{"compound": "SiO2 on the basal planes of 4H-SiC", "system": "C atom (bonded to 1 H at 1.09 Å and 3 Si at 1.85 to 1.86 Å; bonded to the added H; 3.9 Å into the 4H-SiC from the interface at the Si face (0001) of 4H-SiC) at a Si vacancy with added 2 H (charge -1; spin moment 1 μB; 3.4 Å into the 4H-SiC from the interface at the Si face (0001) of 4H-SiC) in a stack", "method": "PBEsol ΔSCF on HSE06 geometries", "remark": "atoms' shifts narrowly missed their lab check; one small model of the interface", "initial-state part of the C 1s shift (relative to the same atom without the defect) [eV]": -0.78, "final-state (screening) part of the C 1s shift (relative to the same atom without the defect) [eV]": 0.26}
{"compound": "bare rutile SnO2(110)", "system": "C atom (in C5HF6O2; bonded to O and 2 C; one of 2 alike) of reacted hexafluoroacetylacetone (enol) (split into C5HF6O2 (on Sn) and H (on O)), coverage 0.78 per nm²", "method": "r²SCAN ΔSCF on r²SCAN+rVV10 geometries", "remark": "not checked against measurements; other products may be lower", "initial-state part of the C 1s shift (relative to C bonded to O and 2 C in gaseous Hhfac, a mean over 2 such atoms) [eV]": 0.66}
{"compound": "bare Pd(111)", "system": "C atom (in C6H18N3Si; bonded to 3 H and N; 4.7 Å above the adsorbate-free surface's top heavy atom; one of 5 alike) of reacted SiH(NMe2)3 (split into C6H18N3Si (on Pd) and H (on Pd)), coverage 0.95 per nm²", "method": "r²SCAN ΔSCF on r²SCAN+rVV10 geometries", "remark": "not checked against measurements; other products may be lower", "initial-state part of the C 1s shift (relative to C bonded to 3 H and N in gaseous SiH(NMe2)3, after adding the adsorbate-free surface's work function) [eV]": 1.81}
{"compound": "hydroxylated (0001) slab of hexagonal La2O3 (OH coverage: 10.0 nm⁻²)", "system": "C atom (in C4H10AlO; bonded to H, O and 2 C) of the adsorbed product of the step O-H* + AlMe2(OiPr) → O-AlMe(OiPr)* + CH4, coverage 0.83 per nm²", "method": "r²SCAN ΔSCF on r²SCAN+rVV10 geometries", "remark": "not checked against measurements; one of several forms of this termination; the surface is metastable, as it has a lower form; the product may have lower forms", "initial-state part of the C 1s shift (relative to C bonded to H, O and 2 C in gaseous AlMe2(OiPr)) [eV]": -0.51}
{"compound": "pristine platinum (111) substrate", "system": "C atom (in C6H18HfN3; bonded to 3 H and N; one of 6 alike) of the adsorbed product of the step Hf(NMe2)4 → Hf(NMe2)3* + NMe2*, coverage 0.94 per nm²", "method": "r²SCAN ΔSCF on r²SCAN+rVV10 geometries", "remark": "not checked against measurements; the program warned about the relaxation's electronic state; the product may have lower forms", "initial-state part of the C 1s shift (relative to C bonded to 3 H and N in gaseous Hf(NMe2)4, a mean over 8 such atoms, after adding the adsorbate-free surface's work function) [eV]": 1.88}
{"compound": "adsorbate-free cubic-phase TaN(100) with structural distortion", "system": "C atom (bonded to 3 H and Al) of intact adsorbed AlMe2Cl, coverage 0.65 per nm²", "method": "r²SCAN ΔSCF on r²SCAN+rVV10 geometries", "remark": "not checked against measurements; the thin slab distorts; the surface is metastable, as it has a lower form; the slab is probably too thin, so it may be 0.4 eV off", "initial-state part of the C 1s shift (relative to C bonded to 3 H and Al in gaseous AlMe2Cl, after adding the adsorbate-free surface's work function) [eV]": -0.45}
{"compound": "pristine ruthenium (0001) substrate", "system": "C atom (bonded to H, 2 C and Mo; C-C 1.39 to 1.42 Å, C-Mo 2.40 Å; one of 5 alike) of intact adsorbed Mo(C6H6)2, coverage 0.99 per nm²", "method": "r²SCAN ΔSCF on r²SCAN+rVV10 geometries", "remark": "not checked against measurements; partly dissociated, with a bond stretched by over 18%; at best metastable, as a reacted form is lower", "initial-state part of the C 1s shift (relative to C bonded to H, 2 C and Mo in gaseous Mo(C6H6)2, after adding the adsorbate-free surface's work function) [eV]": 2.23}
{"compound": "HfO2(-111) (monoclinic, hydroxylated, 2.3 terminal OH nm⁻² + 2.3 bridging OH nm⁻²)", "system": "C atom (in C3NiO3; bonded to O and Ni, and to Hf of the surface) of the adsorbed product of the step Ni(CO)4 → Ni(CO)3* + CO, coverage 0.76 per nm²", "method": "r²SCAN ΔSCF on r²SCAN+rVV10 geometries", "remark": "not checked against measurements; the product may have lower forms", "initial-state part of the C 1s shift (relative to C bonded to O and Ni in gaseous Ni(CO)4) [eV]": -0.32}
{"compound": "CH3-terminated amorphous SiO2 (4.1 Si-CH3 nm⁻²)", "system": "C atom (in a molecule with no bond to the surface; bonded to O and Co; one of 6 alike) of intact adsorbed dicobalt hexacarbonyl tert-butylacetylene, coverage 0.69 per nm²", "method": "r²SCAN ΔSCF on r²SCAN+rVV10 geometries", "remark": "not checked against measurements; one small patch, and a learned potential made the glass", "initial-state part of the C 1s shift (relative to C bonded to O and Co in gaseous CCTBA, a mean over 6 such atoms) [eV]": -0.39}
{"compound": "Mo(110), with half a layer of O in threefold hollows (2×1)", "system": "C atom (bonded to 2 H and 2 C; one of 2 alike) of intact adsorbed tricarbonyl(1,3-cyclohexadiene)ruthenium, coverage 0.89 per nm²", "method": "r²SCAN ΔSCF on r²SCAN+rVV10 geometries", "remark": "not checked against measurements; a bond of the surface opens", "initial-state part of the C 1s shift (relative to C bonded to 2 H and 2 C in gaseous Ru(chd)(CO)3, after adding the adsorbate-free surface's work function) [eV]": 1.06}